DFT results

- zinc-blende cadmium(II) selenide, (110) slab, thickness t = 6.6 Å: HSEsol electron affinity (EA) 4.01 eV [experiment: CdSe (P63mc): electron affinity = 4.95 eV (approximate value)]
- Hg₂ZnTe₃, (010) surface slab, parent-cubic {110} orientation, thickness of about 13 Å, with replacement of the outermost tellurium by selenium: DFT (PBEsol) electron affinity (EA) 4.51 eV
- InAlPSb in P3m1, (11-20) surface, 4.3 Å film: WC electron affinity (EA) 3.87 eV
- CuCrAsBr in R3m, (112̄0) slab, thickness t = 7.4 Å: DFT (PBE) electron affinity (EA) 4.44 eV
- Ca2OsH6 in Fm-3m, (111) surface, 12.4 Å film: DFT (PBEsol) electron affinity (EA) 1.20 eV
- Nb₃VC₂ in P3m1, (112̄0) slab, thickness t = 9.3 Å: r2SCAN meta-GGA electron affinity (EA) 3.29 eV
- NaAlAsI in Fmmm, (110) slab, thickness t = 5.9 Å: HSE06@PBE electron affinity (EA) 3.48 eV
- Sc₂InN₃ in C2/m, (100) slab, thickness t = 14.4 Å: DFT (PBE) electron affinity (EA) 3.78 eV
- Pb₄SSe₂Te, freestanding sheet: HSE06@PBE (remark: doubtful) electron affinity (EA) 3.14 eV
- zinc-blende copper monobromide, (110) slab, thickness t = 10.1 Å: DFT (PBE) electron affinity (EA) 4.00 eV
- InGa₂Se₃, freestanding sheet: DFT (PBE) electron affinity (EA) 3.80 eV
- periclase (magnesium monoxide), (001) slab, thickness t = 10.6 Å: SCAN electron affinity (EA) 1.20 eV [experiment: MgO (Fm-3m): electron affinity = 0.85 eV]
- MgCdCl₄ in C2/m, freestanding sheet, 2-layer slab: optB86b-vdW electron affinity (EA) 3.96 eV
- CdHgSe₂ in P3m1, (112̄0) slab, thickness t = 6.6 Å: DFT-LDA electron affinity (EA) 4.71 eV
- WMoTe₄ in Pmma, freestanding sheet, thickness 1 layer: DFT (PBEsol) electron affinity (EA) 3.72 eV
- PbO (plumbous oxide) in P4/nmm, freestanding sheet, 4-layer slab: r2SCAN+rVV10 electron affinity (EA) 2.61 eV